First-principles data

- BaIr2As2 (I4/mmm): SCAN+rVV10 enthalpy of formation -0.76 eV per atom
- AlSn3Cu2 (Fmm2), -1.2% uniaxial strain along [010]: DFT (PBEsol) calculated energy gap 0.00 eV